Within PBE0-D3(BJ), the gas-phase reaction La(vinyl)3 → LaH(vinyl)2 + C2H2 (remark: not checked against measurements; the saddle lies below the separated products) is found to have an activation enthalpy at 298 K (one step) of 162.2 kJ/mol and an activation entropy at 298 K and 1 bar (one step) of -3 J/(mol K).
RuO4 adsorbed on AlN(0001), with NH2 on three in four of the top Al atoms and NH3 on the rest (coverage 1.00 per nm², intact) was studied in r2SCAN+rVV10 (remark: the gap nearly closes, so it's sensitive to the cell and method; the slab has an unscreened polarization field), where its shortest nonbonded distance from adsorbate O to surface H equals 2.35 Å and its largest change in Ru-O bond length on adsorption equals 0.011 Å.
the (101̄6) twin boundary of WC-structured TaN was studied in r²SCAN, where its radius of the largest interstitial hole, to the nearest nucleus equals 2.21 Å.
the reaction Ni(EtCp)2* → Ni(EtCp)* + (EtCp)* on Si-terminated NiSi2(111) was studied in harmonic transition-state theory on optB88-vdW//rev-vdW-DF2 (remark: the same calculation in rev-vdW-DF2 missed its lab check on barriers; the path may rise further; only an estimate, as no saddle converged), where its log10 of the forward rate constant in s⁻¹ (200 °C) equals 6.1, its log10 of the forward rate constant in s⁻¹ (300 °C) equals 7.3, its log10 of the forward rate constant in s⁻¹ (400 °C) equals 8.3, its log10 of the backward rate constant in s⁻¹ (300 °C, per site at unit coverages) equals -9.4 and its log10 of the reaction probability per collision from the gas (300 °C) equals 0.0.
Al on In's site in bixbyite In2O3 (Ia-3) (charge +1, spin 1/2, on the In site with 6 O at a mean 2.19 Å, about C2 symmetry, nucleus: In with 5 O at 2.11 to 2.19 Å, 2.53 Å from the atom with the most spin, mean of 2 alike) was studied in r2SCAN on HSE06 geometries, where its quadrupole coupling eQVzz/h of ¹¹⁵In equals -128 MHz and its net spin on the atom (in its Voronoi cell) equals 0.001 electrons.
CuAl₂ (I4/mcm, no. 140) (Al excess of 0.2 at.%) was studied in RPBE + transition-state theory with r2SCAN vibrations (remark: the same calculation in r2SCAN missed its lab check on diffusion in compounds; a lower path may exist), where its Arrhenius activation energy at 300 °C of the net-transport (not tracer) diffusivity of Al (along c) equals 1.08 eV, its log10 of the net-transport (not tracer) diffusivity of Al in cm²/s at 100 °C (along c) equals -19.5, its log10 of the net-transport (not tracer) diffusivity of Al in cm²/s at 300 °C (along c) equals -14.3 and its log10 of the net-transport (not tracer) diffusivity of Al in cm²/s at 400 °C (along c) equals -12.9.
Within r2SCAN on r2SCAN+rVV10 geometries, an S atom (bonded to 2 H, and to Ir of the surface) of intact adsorbed H2S on Ir(111), with a quarter layer of O in fcc hollows (2×2) (coverage 0.98 per nm²) is found to have a Bader charge of S (ground state) of 0.14 e, a Bader charge of S (with the core hole, counting its charge) of -0.10 e and an adsorbate's gain of Bader electrons with the core hole (which overstates the charge transfer) of 0.64.
Within optB88-vdW//rev-vdW-DF2, the reaction MoI* → Mo* + I* on Mo(110) precovered with 14.3 Si per nm² (1.12 nm² cell) (remark: the same calculation in rev-vdW-DF2 missed its lab check on clean surfaces' barriers; the surface itself rearranges; the layer rearranges into a higher form than its reference, and a lower one may exist; the top lies below the separated reactants or products) is found to have a reverse activation barrier from the separately adsorbed products of -0.09 eV and an energy of the transition state less that on the clean surface, both relative to the gas of 0.15 eV.
A Ga atom (bonded to 4 O; 3.44 Å from the defect) at an O vacancy holding two H (charge 0; as two H on metals; the missing O was bonded to 2 In and 2 Zn; nearest metals In at 2.0 Å, Zn at 2.2 Å, In at 2.3 Å, Zn at 2.5 Å and Zn at 3.5 Å) in amorphous InGaZnO4 of low density (5.53 g/cm³) was studied in r²SCAN (remark: such values missed their lab check; a learned potential made the glass; the sign means little, as η is near 1), where its quadrupole coupling C_Q of ⁷¹Ga equals 17.5 MHz and its field-gradient asymmetry η equals 0.95.
Within rev-vdW-DF2//r2SCAN+rVV10, the reaction Ru(dmbd)(CO)3 → Ru(dmbd)(CO)2* + CO* (Ru(dmbd)(CO)3 = tricarbonyl(2,3-dimethylbutadiene)ruthenium) at a full inhibitor layer of butanethiol (bound by BuSH → C4H9S* + ½ H2; 6.1 per nm²) on bare Cu(111) slab (supercell area of 1.48 nm²) (remark: not checked against measurements; a surface atom is drawn up, over an unknown barrier; from a constrained structure, not a true saddle) is found to have a transition-state energy (relative to the separated reactants) of 4.32 eV and an activation barrier (from the adsorbed state) of 4.70 eV.
Within transition-state theory on ωB97M-V//r2SCAN+rVV10, HfCl4 adsorbed on native oxide of tungsten, modeled as amorphous WO₃ with 4.1 OH per nm² (supercell area of 1.46 nm²) (remark: not checked against measurements; one patch of a glass that a learned potential made) is found to have a Arrhenius activation energy of molecular desorption (250 °C) of 1.16 eV, a log10 of the rate constant of molecular desorption in s⁻¹ (150 °C) of 3.5, a log10 of the rate constant of molecular desorption in s⁻¹ (250 °C) of 6.1, a log10 of the rate constant of molecular desorption in s⁻¹ (350 °C) of 7.9 and a log10 of the rate constant of molecular desorption in s⁻¹ (450 °C) of 9.2.
the reaction Ru(EtCp)* → Ru(cyclo[C(CH2CH2)CHCHCHCH])* + H* on Ru(10-11) was studied in r2SCAN+rVV10//rev-vdW-DF2 (remark: this method puts whole depositions too far uphill), where its reaction energy (each species adsorbed separately) equals -0.35 eV.
wurtzite Al₀.₆₇Sc₀.₃₃N with 16.7% Y on the cation sublattice ((0001) layer biaxially strained by -2%, one Al₂₄Sc₁₆Y₈N₄₈ quasirandom cell, no configurational averaging) was studied in GGA-PBEsol (remark: not checked against measurements), where its lattice constant a equals 3.344 Å and its lattice constant c equals 5.119 Å.
Within LAK + Landauer transport, the Σ7 (21-30)[0001] symmetric tilt grain boundary in hcp Zr (remark: the same calculation in r2SCAN missed its lab check; a lower structure may exist; may depend on the cell's size) is found to have a specific resistance of 2.75 fΩ m², a mean electron reflection probability of 56.6 % and a Landauer conductance per area of 0.2055 ×10¹⁵ S/m².
A H_C center in diamond (C) (q = 0, 1 unpaired e⁻, off-site H, n_def = 1 × 10²⁰ cm⁻³) was studied in PBEsol (partly with r2SCAN force constants) + T-matrix and Boltzmann transport (remark: the same calculation in r2SCAN missed its lab check; leaves out scattering by the defect's spin or reorientation; from a small supercell, whose images affect the defect strongly), where its mean phonon-defect scattering rate (4 THz) equals 1.7 ns⁻¹, its mean phonon-defect scattering rate (6 THz) equals 12 ns⁻¹, its mean phonon-defect scattering rate (8 THz) equals 70 ns⁻¹, its mean phonon-defect scattering rate (12 THz) equals 170 ns⁻¹, its mean phonon-defect scattering rate (16 THz) equals 180 ns⁻¹ and its mean phonon-defect scattering rate (24 THz) equals 110 ns⁻¹.
Within HSE06-D3(BJ)//r2SCAN+rVV10, the etch step (*N)SiF3 + H2(g) → *NH + SiHF3(g) (H2 breaking the last Si-N back bond; once the site has reacted with 2 HF; the site also has a dative bond) on β-Si₃N₄(0001) with a mixed termination of 6.0 NH₂ nm⁻² and 6.0 NH nm⁻² (in-plane cell area of 1.50 nm²) (remark: not checked against measurements; the reference surface relaxed to a lower form) is found to have an adsorption energy before reaction (negative if bound) of -0.08 eV, a reaction energy (from the separated reactants to the separated products) of 0.71 eV, a reaction energy (from the separated reactants to the adsorbed products, before desorption) of 0.10 eV and a desorption energy of the gaseous product of 0.61 eV.
Interstitial H atom at an intrinsic stacking fault (ISF) on (111) in InAs (F4̄3m, no. 216) (+1 charge state, referenced to its preferred bulk site on the energetically favored side of the polar fault) was studied in PBEsol on rescaled r2SCAN geometries (VASP) (remark: not checked against measurements; uncertain by about 0.005 eV from the potential step across the fault), where its site energy (2.0 Å from the fault's middle towards the cation face, beside 1 As) equals -0.040 eV.
Decohesion at a (110) layer of palladium atoms substituting for iron in Fe (Im3̄m, no. 229) (palladium sheet concentration 4.55/nm², equivalent to 1 in every 4 primitive planar cells, neutral supercell, split at an interlayer distance of 1.97 Å) was studied in GGA-PBEsol, where its largest atomic magnetic moment (at a rigid opening of 0.25 Å) equals 2.64 μB, its largest atomic magnetic moment (at a rigid opening of 0.45 Å) equals 2.70 μB, its largest atomic magnetic moment (at a rigid opening of 0.55 Å) equals 2.71 μB, its largest atomic magnetic moment (at a rigid opening of 0.65 Å) equals 2.72 μB, its largest atomic magnetic moment (at a rigid opening of 0.9 Å) equals 2.74 μB and its largest atomic magnetic moment (at a rigid opening of 1.4 Å) equals 2.76 μB.
The reaction Ca(CH3)2* → Ca vacancy + Ca(CH3)2(g) at a top Ca atom (originally bonded to 7 F) on CaF₂ surface with (111) orientation (cell area 1.52 nm²) was studied in HSE06-D3(BJ)//r2SCAN+rVV10 (remark: not checked against measurements), where its desorption energy of the etch product equals 5.67 eV.
the aqueous half-reaction [SnCl2(H2O)4]²⁺ + 2 e⁻ ⇌ [SnCl2(H2O)2] + 2 H2O was studied in r2SCAN-D4/SMD//B3LYP-D4 with 12 explicit outer waters (remark: the method's mean absolute error on like measurements is 0.30 V), where its standard reduction potential vs SHE equals 0.08 V.
Interstitial O in wurtzite GaN (P63mc) (net spin 1 μB at charge +1 and 0 μB at charge 0) was studied in HISS (remark: the same atoms are lower as another defect), where its mass-weighted displacement ΔQ between the charge states (+1/0) equals 3.19 amu^½ Å and its largest displacement of an atom between the charge states (+1/0) equals 0.38 Å.
Within GGA-PBEsol, P21/c ZrO₂ with 3.12% of the cations replaced by Ca, charge-balanced by O vacancies at 1.56% site concentration (+1% biaxial strain relative to the polar phase's (001) plane, lowest-energy orientation for this phase, one Zr₃₁CaO₆₃ SQS cell) (remark: not checked against measurements) is found to have an energy relative to the polar Pca21 film of -46.1 meV per formula unit.
Within transition-state theory on optB88-vdW//r2SCAN+rVV10, the reaction O-H* + HfCl4 → O-HfCl3* + HCl at a full inhibitor layer of (dimethylamino)trimethylsilane (bound by SiMe3(NMe2) + H* → SiC3H9* + C2H7N; 0.7 per nm²) on methylated amorphous SiO2 (a model of SiOCH), with 2.8 Si-CH3 and 1.4 OH per nm² (1.45 nm² cell, gas at 10 Pa) (remark: not checked against measurements; one patch of a glass that a learned potential made; the slab may have a lower form; with estimated vibrations) is found to have a log10 of the net rate per site in s⁻¹, ignoring competing reactions (150 °C) of -0.4, a log10 of the net rate per site in s⁻¹, ignoring competing reactions (250 °C) of -0.3 and a log10 of the net rate per site in s⁻¹, ignoring competing reactions (350 °C) of -0.2.
the reaction Ti(N(CH3)2)(Cp)* → Ti(N(CH3)2)* + (Cp)* on Al-terminated Al3Ti(110) was studied in r2SCAN+rVV10//rev-vdW-DF2 (remark: this method puts whole depositions too far uphill; the program warned about an electronic state), where its reaction energy (each species adsorbed separately) equals 1.51 eV.